We ran GGA-PBEsol on Nb<sub>2</sub>Ta<sub>2</sub>CN<sub>3</sub> [#38] and found that its D(E) averaged from about 0.2 eV below to about 0.2 eV above E<sub>F</sub> is 0.400 states/eV per atom, its Voigt–Reuss–Hill shear modulus is 217.6 GPa, its Hill-averaged Young's modulus is 536.7 GPa, its Poisson's ratio ν<sub>H</sub> in the Hill approximation is 0.233, its aggregate compressional wave velocity V<sub>P</sub> is 7.346 km/s and its transverse wave speed c<sub>T</sub> in a polycrystalline solid is 4.334 km/s.
When MgSiO3 [Ibam] (+2.25% shear strain between [001] and [010]) is calculated with DD-r2SCANH, the calculated bandgap is 8.82 eV. Experimentally, unstrained MgSiO3 (enstatite, Pbca) has a band gap of 8.8 eV (300 K, normal-incidence specular reflectance).
When GaInB<sub>2</sub>N<sub>4</sub> [#121] (+0.8% (110) biaxial strain) is calculated with PET-OMat-S (machine-learned potential), the atomic volume is 9.5 Å³/atom.
We ran GGA-PBEsol on Ba2SrH3O3Br3 [R3] and found that its calculated bandgap is 4.11 eV.
When SrPb<sub>2</sub>S<sub>3</sub> [#164] is calculated with r²SCAN, the C<sub>13</sub> is 42.20 GPa, the C<sub>33</sub> is 86.21 GPa, the C<sub>44</sub> is 44.96 GPa, the Poisson's ratio ν<sub>H</sub> in the Hill approximation is 0.261, the aggregate compressional wave velocity V<sub>P</sub> is 4.025 km/s and the transverse wave speed c<sub>T</sub> in a polycrystalline solid is 2.288 km/s.
We ran HISS+SOC on Zr4CN3 [Pm] and found that its D(E) averaged from about 0.2 eV below to about 0.2 eV above E<sub>F</sub> is 0.296 states/eV per atom.
When 1T-ZrTe<sub>2</sub> is calculated with rVV10, the atomic volume is 31.3 Å³/atom.
When Hf4CF3 [Pm-3m] is calculated with GGA-PBEsol, the E<sub>form</sub> is -1.01 eV atom⁻¹.
We ran B3LYP on SnGa<sub>4</sub>O<sub>8</sub> [#12] and found that its calculated bandgap is 4.32 eV.
We ran rev-vdW-DF2 on Ag<sub>2</sub>BaSi<sub>2</sub> [#139] (lattice parameters set to BaAg<sub>2</sub>Ge<sub>2</sub> values) (remark: without LO-TO splitting) and found that its highest optical phonon frequency at Γ is 296 cm^-1.
When GaInTi<sub>4</sub> [#12] is calculated with r²SCAN (remark: doubtful: it relaxed to a cell whose proportions differ from the given one's by over 8%), the E<sub>form</sub> is -0.30 eV atom⁻¹.
When CdSiPBi [#24] is calculated with GGA-PBEsol (remark: without LO-TO splitting), the highest optical phonon frequency at Γ is 413 cm^-1.
When Ta<sub>2</sub>NbC<sub>2</sub> [#166] is calculated with HSE, the D(E) averaged from about 0.2 eV below to about 0.2 eV above E<sub>F</sub> is 0.235 states/eV per atom.
We ran HSE on Au<sub>2</sub>AsPO<sub>8</sub> [#5] (ε_[010] = +2.4%, uniaxial) and found that its calculated bandgap is 3.59 eV.
When Ni<sub>5</sub>V [#65] is calculated with r²SCAN (remark: without LO-TO splitting), the highest optical phonon frequency at Γ is 288 cm^-1.
When Co3NiV2Si6 [Fmm2] is calculated with r²SCAN, the Ni–neighbour distance averaged over the 8 closest atoms is 2.344 angstrom.